Computed values

r2SCAN+rVV10 run on CaIrO3-type magnesium metagermanate, molybdenum substitutional on germanium (Mo_Ge), 1/6 substitution finished: net magnetic moment of the simulation cell (spin only) = 2 μB
DFT (PBEsol) run on (001)-oriented wolframite-type magnesium molybdate surface, 4.9-Å-thick slab finished: electron affinity (EA) = 4.01 eV
optB88-vdW run on monoclinic PdAgO2 [C2/m, monoclinic], neutral vacant palladium site (Va_Pd) (4-fold site), 24-atom supercell, referenced to the pure elements (remark: doubtful: it includes the strain energy of another functional's geometry) finished: E_form = 2.01 eV
r2SCAN meta-GGA run on monoclinic Co2Ni2Ge3Si5 [Cm, monoclinic] finished: formation energy from the elements = -0.25 eV atom⁻¹
SOGGA run on Mg3Rh2NiIn3 [P-62m], neutral In-on-Mg antisite, 27-atom cell finished: mean density of states in a window of roughly ±0.4 eV centred on EF = 0.467 states/eV per atom
HSE12 run on Li, (0001) film, about 15 Å thick, with Ag for the outermost Li finished: mean density of states in a window of roughly ±0.2 eV centred on EF = 0.286 states/eV per atom
DFT (PBEsol) run on Be4CoAl [F-43m], Ni substituting for Co, 1 in 8 finished: substitution energy = 0.41 eV
mTASK run on cubic BaCuAs [P213, cubic] finished: calculated VBM–CBM gap = 1.53 eV
PET-OMat-S (machine-learned potential) run on HfNbO4 [P-421m], neutral Hf vacancy, 24-atom cell, from the pure elements finished: E_form = 4.02 eV
N12-SX run on rhombohedral Hf3ZrS8 [R-3m, rhombohedral] finished: calculated VBM–CBM gap = 1.90 eV
PBEsol+DMFT run on In2MnZr2Se6 [C2/m], (110) surface, 10.9 Å film finished: largest long-lived d-shell local moment in the paramagnetic state = 4.792 μB, largest equal-time local magnetic moment of any d shell = 4.814 μB
r2SCAN+rVV10 run on Ba3LaTa2O9 [P-3m1], Ti substituting for Ta, 1 in 6 finished: mean density of states in a window of roughly ±0.4 eV centred on EF = 0.210 states/eV per atom